Formula  Symmetry  lab value  Method  Result
ZrTe$_{3}$  P2$_{1}$/m  -  the Boltzmann equation for a metal (r2SCAN, scaled by Ziman's formula, with PBEsol's spin-orbit correction)  phonon contribution to the resistivity at 77 K from Ziman's formula with the r2SCAN functional and any spin-orbit coupling (SOC) correction 25.41 uOhm cm
CaMn2O4  P21/c  CaMn2O4 (marokite, Pbcm): density 4.63 g/cm³ (calculated from X-ray cell)  r2SCAN+U  theoretical density 4.10 g/cc
TiAl$_{4}$O$_{8}$  C2/m  -  DFT (r2SCAN)  phononic thermal conductivity κ$_{ph}$ parallel to the crystallographic a axis at room temperature from the BTE at the r2SCAN level 10.81 W/m-K; κ$_{ph}$(300 K) parallel to b from the Peierls–Boltzmann equation at the r²SCAN level 30.54 W/m-K; c-axis κ$_{lat}$ at room temperature from first-principles Boltzmann transport (r²SCAN) 14.16 W/m-K; Λ$_{50}$ at room temperature (phonon BTE, r2SCAN) 33.5 nm; direction-averaged phonon thermal conductivity of the isotopically pure crystal at room temperature from the Boltzmann transport equation with r2SCAN 18.87 W/m-K; four-phonon contribution to the total scattering rate of heat-carrying phonons at room temperature (BTE, r2SCAN) 5.9 %
Ga$_{2}$Cu$_{2}$Te$_{3}$S (11-1) surface  C2  -  r2SCAN+rVV10  specific surface energy 0.50 J m-2